First-principles data

formula & space group & case & functional & remark & result \\
\hline
Rb2PbF2I4 & I4/mmm & fixed Cs2PbF2I4 cell & r²SCANh & - & calculated band gap 1.26 eV \\
Ba2PdO3 & Immm & - & PBEsol & - & density of states within about 0.2 eV of the Fermi level 0.156 states/eV per atom \\
Hf2TeOH2Br2 & Pm & - & SevenNet-l3i5+D3(BJ) (machine-learned potential) & - & volume 18.9 Å³ per atom \\
Zr5S8 & R-3m & - & MACE-MPA-0 (machine-learned potential) & - & formation energy -1.59 eV per atom \\
Tl4SiGeS10 & P1 & - & r²SCAN & - & mean electron effective mass 0.26 electron masses \\
Ag8Pd & P-3m1 & - & HSE06 & - & calculated band gap 0.00 eV \\
Hg4SnSe2Te3 & R3m & - & PBEsol & - & volume 26.0 Å³ per atom \\
Lu2CoCuO6 & R-3 & - & PBEsol & - & volume 10.3 Å³ per atom \\
La4Sn2O & I4/mmm & - & vdW-DF & doubtful: the average over energy may be far from the value at the Fermi level itself, and can even change the other way & density of states within about 0.2 eV of the Fermi level 1.230 states/eV per atom \\
Ta2NbW2Al4 & C2/m & - & PBEsol+DMFT & - & largest lasting moment of a d shell in the paramagnet 0.078 μB; largest instantaneous moment of a d shell 1.718 μB; mass enhancement of the quasiparticles 1.016 \\
Ba2UCrO6 & Fm-3m & - & PBEsol+SOC & - & net magnetic moment 0.38 μB per atom \\
VTiTaGe3 & Imm2 & - & PET-OMat-S (machine-learned potential) & without LO-TO splitting & highest zone-center phonon frequency 287 cm⁻¹ \\
SrGaP2O8 & C2/m & - & OFR2 & - & reflectance at 589 nm 3.413 %; refractive index at 589 nm 1.405; extinction coefficient at 589 nm 0.186; refractive index at 193 nm 2.013; extinction coefficient at 193 nm 0.054 \\
zircon-type yttrium orthovanadate & - & +1% biaxial strain parallel to (100) & SCAN+rVV10 & - & hole mass (harmonic mean over directions) 4.269 m_e \\
MnRh5Cu2 & I4/mmm & - & HSE06 & - & net magnetic moment 0.42 μB per atom \\
Pd2CuIn & P4/mmm & -1% biaxial strain parallel to (110) & PET-OMat-S (machine-learned potential) & - & volume 15.6 Å³ per atom \\